| compound | space group | system | experiment | method | result |
|---|---|---|---|---|---|
| TiCr5Al2 | P-4m2 | - | - | hybrid DFT (HSE06) | calculated electronic band gap 0.00 eV |
| Ga8Si3GeO4 | C2, #5 | - | - | DFT (PBEsol) | calculated electronic band gap 0.00 eV |
| TaPdTe4 | Cm, #8 | -0.5% biaxial strain in the (100) plane | - | MGGAC | electronic DOS in a window of about ±0.2 eV centered on the Fermi energy 0.552 states/eV per atom |
| Ti6IrCo | I4/mmm | +2.25% shear strain between [110] and [001] | - | DFT (PBEsol) | electronic DOS in a window of about ±0.2 eV centered on the Fermi energy 1.213 states/eV per atom; near-E_F spin polarization -1.21 %; highest spin magnetic moment among all atomic sites 0.676 μB; energy relative to the unstrained structure 2.189 meV per atom; shearing stress (τ) 2.054 GPa |
| C16H24Cl2N2O4 | P-1, #2 | +1% biaxial strain in the (001) plane | - | r²SCAN+D3(BJ) | energy relative to the unstrained structure 0.104 meV per atom; mean in-plane stress (negative in compression) 0.218 GPa |
| Al3B5N5As3 | P3m1, #156 | - | - | mBEEF | electronic DOS in a window of about ±0.4 eV centered on the Fermi energy 0.074 states/eV per atom |
| Ta3Ag2 | I4/mmm, #139 | - | - | TM | mean atomic volume 17.3 Å³/atom |
| ε-NbN | P63/mmc | at 1.5 GPa | NbN (δ, cubic, Fm-3m) at ambient pressure: band gap 0 eV (a metal, no gap) | DFT (PBEsol) | calculated electronic band gap 0.00 eV |